Calculated properties

According to r2SCAN meta-GGA, a neutral Ni vacancy in Ti2Ni (space group Fd-3m) (Ni-rich) has a defect formation energy (no ionic relaxation) of 2.45 eV.
According to r2SCAN+rVV10, a neutral Se vacancy defect (Vac_Se) in Na3SbSe3 (space group P213) (Se-rich growth conditions) has a defect formation energy (no ionic relaxation) of 2.61 eV and a net moment change of 0.0 μB.
According to r2SCAN meta-GGA, a neutral Y vacancy defect (Vac_Y) in yttrium aluminium monoclinic (Y4Al2O9) (4e site (0.16, 0.62, 0.58), under Y-rich conditions) has a defect formation energy (no ionic relaxation) of 16.15 eV and a net moment change of 1 μB.
At the r2SCAN meta-GGA level, a neutral Zn vacancy defect (Vac_Zn) in ordered ZnSe0.5S0.5 (space group R3m) (Wyckoff 3a, (x, y, z) = (0, 0, 0), Zn-rich chemical potentials) shows a defect formation energy (no ionic relaxation) of 4.02 eV.